* Si7As (P-43m): r2SCAN meta-GGA net moment 0.00 μB per atom
* tetragonal dilithium cyanamide (I4/mmm): the Bethe-Salpeter equation (on r2SCAN's bands) binding energy of the lowest singlet exciton by the Bethe-Salpeter equation 1.058 eV, height of the lowest singlet exciton above the lowest triplet 694.8 meV
* cubic CdLiSb (F4̄3m): HSE06 hybrid DFT calculated least direct gap 0.61 eV
* hexagonal BeB₂C₂ (P6₃/mmc): r2SCAN meta-GGA net moment 0.00 μB per atom
* tetragonal BeCuPd (P4/mmm): r2SCAN meta-GGA volume 11.3 Å³ per atom
* monoclinic AuICl₂ (C2/m): HSE06 hybrid DFT calculated band gap 1.71 eV
* trigonal Sn₂HfS₆ (P3̄1m): r2SCAN+rVV10 calculated band gap 0.95 eV
* CuZnAs (F-43m): HSE06 hybrid DFT volume 17.0 Å³ per atom
* NaBaTl7 (P-6m2): r2SCAN meta-GGA calculated band gap 0.00 eV
* tetragonal HgCs₂O₂ (I4/mmm), carriers: electrons: a model fitted to full electron-phonon transport (PBEsol, on bands fitted to HSE06's, with spin-orbit coupling) best power factor with electrons, as a mean over directions, by a model fitted to full matrix elements 4.4 μW/(cm K²)
* hexagonal Be₃Rh₆LiSi (P6̄m2): r2SCAN meta-GGA calculated band gap 0.00 eV
* triclinic GaHgF₄ (P1̄): HSE06 hybrid DFT energy of formation -2.28 eV per atom
* orthorhombic chromium antimonate (Cmmm): r2SCAN+U holes' least distance to the next band, among the states near their edge 0.74 eV, hole mass in the lightest direction 2.10 mₑ, hole mass in the heaviest direction 5.02 mₑ, holes' distance to the next band at their edge 1.22 eV
* cubic SnMg₂Li (Fm3̄m): r2SCAN meta-GGA volume 21.4 Å³ per atom
* BaSn3Sb4 (Pm-3m): DFT (PBEsol) energy of formation -0.04 eV per atom
* LiSnF3 (P4/nmm): a learned potential, on a structure that the potential relaxed and DFT didn't volume by a learned potential, on a structure that it relaxed and DFT didn't 14.05 Å³ per atom, formation energy by a learned potential, on a structure that it relaxed and DFT didn't -2.696 eV per atom, energy above rivals by a learned potential, on a structure that it relaxed and DFT didn't 13 meV per atom
* Hf2BCl2 (R-3m): r2SCAN+rVV10, from the Fermi surface mean plasma frequency 4.01 eV
* Na3TaO4 (C2/c): HSE06 hybrid DFT calculated least direct gap 6.43 eV
* ThTaN3 (Pm-3m): r2SCAN meta-GGA shear modulus 151 GPa, Young's modulus 379 GPa
* monoclinic indium tribromide (C2/m): r2SCAN+rVV10 field gradient Vzz at Br -28.49 10²¹ V/m², asymmetry η of the gradient at Br 0.34, quadrupole resonance frequency of ⁷⁹Br 108.3 MHz, quadrupole coupling of ⁷⁹Br 212.7 MHz
* rhombohedral AlBiBr₆ (R3): r2SCAN+rVV10 net moment 0.00 μB per atom
* zinc aluminate spinel (Fd3̄m): r2SCAN meta-GGA density 4.62 g/cm³, energy above competing phases -66 meV/atom, cohesive energy 5.76 eV/atom [measured: density = 4.62 g/cm³ (gahnite, 298 K, specific gravity)]
* LaPS4 (Pnnm): DD-r2SCANH with spin-orbit coupling excess of the least direct gap over the band gap by DD-r2SCANH 0.01 eV
* chromatite (calcium chromate(VI)): r2SCAN meta-GGA energy of formation -2.53 eV per atom [measured: formation enthalpy = -1379 kJ/mol (tetragonal)]